Simulation summary

Crystal  Method  Remark  log10(k_rev/s⁻¹) at 300 °C, per site at unit coverages
MoO(OH)I2(a) → MoO2I2(a) + H(a) on the Mo(111) facet  harmonic transition-state theory on RPBE//rev-vdW-DF2  a bond is so stretched that an adsorbate may be little more than its pieces; the barrier may be far too high, as the path may not begin at the reactant's lowest pose  -7.8